Simulation summary

According to ωB97M-V//r2SCAN+rVV10 with a CCSD(T) cluster correction, the reaction O-SiH2I* + NH3 → O-SiH2(NH2)* + HI (co-reactant's ligand exchange; following O-H* + SiH2I2 → O-SiH2I* + HI; the grafted Si is bonded to one O of the surface) on α-cristobalite SiO2(101) with 4.9 single silanols per nm² (1.63 nm² cell) (remark: not checked against measurements) has an adsorption energy before reaction (negative if bound) of -0.64 eV, an E(separated products) − E(separated reactants) of 0.01 eV, a reaction energy ΔE, separated reactants → adsorbed products (before desorption) of -0.23 eV and an energy of desorption of the gaseous product of 0.24 eV.